Computed values

Task: estimate the r2SCAN result for RuSbS [P21/c] (at 600 K).
Answer: lattice component of thermal conductivity (κ_l) 10 W/mK, κ_L (isotopically pure) 10 W/mK, lattice thermal conductivity κ_L for 100 nm grains 5.7 W/mK, lattice contribution to the thermal diffusivity 4.6 mm²/s, C_V per unit volume 2.18 MJ/(m³ K) and anharmonic phonon line width in % of frequency (heat-capacity-weighted average) 0.83

Q: What does r2SCAN give for CaZrO3 [R3c] (at 300 K)?
A: The lattice component of thermal conductivity (κ_l) is 8.7 W/mK, the κ_L (isotopically pure) is 8.8 W/mK, the lattice thermal conductivity κ_L for 100 nm grains is 5.5 W/mK, the lattice contribution to the thermal diffusivity is 3.5 mm²/s, the C_V per unit volume is 2.50 MJ/(m³ K) and the anharmonic phonon line width in % of frequency (heat-capacity-weighted average) is 1.9.
Measurements on CaZrO3 (Pnma) find a thermal conductivity of 4.6 W/(m K) (commercial dielectric ceramic grade).

Q: What does r2SCAN give for tetragonal Ta4N5 [I4/m, no. 87] (at 600 K) (remark: metallic, and in good metals electrons carry most of the heat; by r2SCAN, their part is 9.4 W/(m K) at 300 K; the lattice part leaves out scattering by electrons, so may be too high)?
A: The lattice component of thermal conductivity (κ_l) is 7.4 W/mK, the κ_L (isotopically pure) is 7.4 W/mK, the lattice thermal conductivity κ_L for 100 nm grains is 5.0 W/mK, the lattice contribution to the thermal diffusivity is 2.2 mm²/s, the C_V per unit volume is 3.41 MJ/(m³ K) and the anharmonic phonon line width in % of frequency (heat-capacity-weighted average) is 2.3.

Q: What does r2SCAN give for orthorhombic Ca2Ge (at 600 K)?
A: The lattice component of thermal conductivity (κ_l) is 1.0 W/mK, the κ_L (isotopically pure) is 1.0 W/mK, the lattice thermal conductivity κ_L for 100 nm grains is 0.91 W/mK, the lattice contribution to the thermal diffusivity is 0.69 mm²/s, the C_V per unit volume is 1.47 MJ/(m³ K) and the anharmonic phonon line width in % of frequency (heat-capacity-weighted average) is 4.5.

Task: estimate the r2SCAN result for scheelite-type YVO4 (at 600 K).
Answer: lattice contribution to the thermal conductivity parallel to a 4.2 W/mK, lattice thermal conductivity along the b axis 4.2 W/mK and c-axis lattice thermal conductivity 3.5 W/mK

Task: estimate the r2SCAN result for LiSr2CoN2 [P42/mnm] (at 600 K).
Answer: lattice contribution to the thermal conductivity parallel to a 4.8 W/mK, lattice thermal conductivity along the b axis 4.8 W/mK and c-axis lattice thermal conductivity 3.1 W/mK

Task: estimate the r2SCAN result for monoclinic HfTi2Ni3PdAs4 [Pm, no. 6] (at 600 K) (remark: metallic, and in good metals electrons carry most of the heat; the lattice part leaves out scattering by electrons, so may be too high).
Answer: lattice component of thermal conductivity (κ_l) 2.2 W/mK, κ_L (isotopically pure) 2.2 W/mK, lattice thermal conductivity κ_L for 100 nm grains 1.7 W/mK, lattice contribution to the thermal diffusivity 0.85 mm²/s, C_V per unit volume 2.62 MJ/(m³ K) and anharmonic phonon line width in % of frequency (heat-capacity-weighted average) 2.8

Task: estimate the r2SCAN result for MgGa2SnN4 [I-42m] (at 300 K).
Answer: lattice contribution to the thermal conductivity parallel to a 68 W/mK, lattice thermal conductivity along the b axis 68 W/mK and c-axis lattice thermal conductivity 70 W/mK

Q: What does r2SCAN give for BaAl4Sb2O12 [I4/m] (at 300 K)?
A: The lattice contribution to the thermal conductivity parallel to a is 7.7 W/mK, the lattice thermal conductivity along the b axis is 7.7 W/mK and the c-axis lattice thermal conductivity is 9.5 W/mK.

Task: estimate the r2SCAN result for delafossite AgAlO2 [R-3m] (at 300 K).
Answer: lattice component of thermal conductivity (κ_l) 43 W/mK, κ_L (isotopically pure) 44 W/mK, lattice thermal conductivity κ_L for 100 nm grains 27 W/mK, lattice contribution to the thermal diffusivity 16 mm²/s, C_V per unit volume 2.76 MJ/(m³ K) and anharmonic phonon line width in % of frequency (heat-capacity-weighted average) 0.87

Task: estimate the r2SCAN result for triclinic Ba3WO6 [P-1, no. 2] (at 300 K).
Answer: lattice component of thermal conductivity (κ_l) 1.1 W/mK, κ_L (isotopically pure) 1.1 W/mK, lattice thermal conductivity κ_L for 100 nm grains 1.0 W/mK, lattice contribution to the thermal diffusivity 0.56 mm²/s, C_V per unit volume 1.99 MJ/(m³ K) and anharmonic phonon line width in % of frequency (heat-capacity-weighted average) 6.8

Task: estimate the r2SCAN result for alpha-Ta5Si3 [I4/mcm, no. 140] (at 600 K) (remark: metallic, and in good metals electrons carry most of the heat; by r2SCAN, their part is 9.9 W/(m K) at 300 K; the lattice part leaves out scattering by electrons, so may be too high).
Answer: lattice component of thermal conductivity (κ_l) 15 W/mK, κ_L (isotopically pure) 15 W/mK, lattice thermal conductivity κ_L for 100 nm grains 8.4 W/mK, lattice contribution to the thermal diffusivity 6.0 mm²/s, C_V per unit volume 2.54 MJ/(m³ K) and anharmonic phonon line width in % of frequency (heat-capacity-weighted average) 0.68

Task: estimate the r2SCAN result for monoclinic Sc4OsCl4 [C2/c, no. 15] (at 600 K).
Answer: lattice contribution to the thermal conductivity parallel to a 1.0 W/mK, lattice thermal conductivity along the b axis 1.0 W/mK and c-axis lattice thermal conductivity 2.4 W/mK

Task: estimate the r2SCAN result for tetragonal MgHfN2 [I41/amd, no. 141] (at 300 K).
Answer: lattice contribution to the thermal conductivity parallel to a 16 W/mK, lattice thermal conductivity along the b axis 16 W/mK and c-axis lattice thermal conductivity 14 W/mK

Task: estimate the r2SCAN result for hexagonal YN [P63/mmc, no. 194] (at 300 K).
Answer: lattice contribution to the thermal conductivity parallel to a 34 W/mK, lattice thermal conductivity along the b axis 34 W/mK and c-axis lattice thermal conductivity 69 W/mK

Q: What does r2SCAN+rVV10 give for rhombohedral RbSmTe2 [R-3m, no. 166] (at 300 K)?
A: The lattice component of thermal conductivity (κ_l) is 2.6 W/mK, the κ_L (isotopically pure) is 2.7 W/mK, the lattice thermal conductivity κ_L for 100 nm grains is 2.1 W/mK, the lattice contribution to the thermal diffusivity is 2.5 mm²/s, the C_V per unit volume is 1.07 MJ/(m³ K) and the anharmonic phonon line width in % of frequency (heat-capacity-weighted average) is 1.4.

Task: estimate the r2SCAN result for thoreaulite (SnTa2O6) (at 600 K).
Answer: lattice contribution to the thermal conductivity parallel to a 1.7 W/mK, lattice thermal conductivity along the b axis 1.8 W/mK and c-axis lattice thermal conductivity 2.5 W/mK

Q: What does r2SCAN+rVV10 give for MnPS4 [C2/m] (at 600 K) (remark: metallic, and in good metals electrons carry most of the heat; the lattice part leaves out scattering by electrons, so may be too high)?
A: The lattice contribution to the thermal conductivity parallel to a is 4.0 W/mK, the lattice thermal conductivity along the b axis is 11 W/mK and the c-axis lattice thermal conductivity is 16 W/mK.

Q: What does r2SCAN give for hexagonal Ba3ZrIr2O9 [P63/mmc, no. 194] (at 300 K)?
A: The lattice contribution to the thermal conductivity parallel to a is 4.5 W/mK, the lattice thermal conductivity along the b axis is 4.5 W/mK and the c-axis lattice thermal conductivity is 4.8 W/mK.

Q: What does r2SCAN+U give for orthorhombic CaFe2O4 [Cmcm, no. 63] (at 600 K)?
A: The lattice contribution to the thermal conductivity parallel to a is 3.5 W/mK, the lattice thermal conductivity along the b axis is 3.2 W/mK and the c-axis lattice thermal conductivity is 3.2 W/mK.

Q: What does r2SCAN give for Sr2BiAlS5 [Cmc21] (at 600 K)?
A: The lattice contribution to the thermal conductivity parallel to a is 1.4 W/mK, the lattice thermal conductivity along the b axis is 0.56 W/mK and the c-axis lattice thermal conductivity is 0.56 W/mK.

Q: What does r2SCAN give for trigonal ZnS [P3m1, no. 156] (at 300 K)?
A: The lattice component of thermal conductivity (κ_l) is 25 W/mK, the κ_L (isotopically pure) is 27 W/mK, the lattice thermal conductivity κ_L for 100 nm grains is 8.8 W/mK, the lattice contribution to the thermal diffusivity is 13 mm²/s, the C_V per unit volume is 1.91 MJ/(m³ K) and the anharmonic phonon line width in % of frequency (heat-capacity-weighted average) is 1.8.
Experimentally, ZnS (cubic, F-43m) has a thermal conductivity of 26.6 W/(m K) (single crystal, 298 K).

Q: What does r2SCAN give for orthorhombic CdSiN2 [Pna21, no. 33] (at 300 K)?
A: The lattice contribution to the thermal conductivity parallel to a is 24 W/mK, the lattice thermal conductivity along the b axis is 27 W/mK and the c-axis lattice thermal conductivity is 29 W/mK.

Task: estimate the r2SCAN result for monoclinic NiPt3Si4 [P21/m, no. 11] (at 600 K) (remark: metallic, and in good metals electrons carry most of the heat; by r2SCAN, their part is 32 W/(m K) at 300 K; the lattice part leaves out scattering by electrons, so may be too high).
Answer: lattice contribution to the thermal conductivity parallel to a 2.0 W/mK, lattice thermal conductivity along the b axis 2.5 W/mK and c-axis lattice thermal conductivity 1.8 W/mK